{"formula": "Cs₃Y₂BiSe₆", "sg": "No. 12", "xc": "r2SCAN+rVV10", "mean electron effective mass [m_e]": 0.58}
{"formula": "Sc5Zr3", "sg": "Pmn21", "xc": "r2SCAN", "shear modulus [GPa]": 37.7, "Young's modulus [GPa]": 95.7, "Poisson ratio": 0.27, "density [g/cm³]": 4.28, "hydrostatic bulk modulus [GPa]": 69.1, "universal anisotropy index": 0.04}
{"formula": "Cr3Pt5", "sg": "Cmmm", "xc": "r2SCAN", "formation energy [eV/atom]": -0.40}
{"formula": "LaAg₂Zn₃", "sg": "No. 63", "xc": "r2SCAN", "plasma frequency [eV]": 4.12, "rms Fermi velocity [×10⁵ m/s]": 4.87, "resistivity times mean free path [×10⁻¹⁶ Ω m²]": 15.3, "lowest plasma frequency [eV]": 3.98, "highest plasma frequency [eV]": 4.27, "resistivity times mean free path along best axis [×10⁻¹⁶ Ω m²]": 13.9}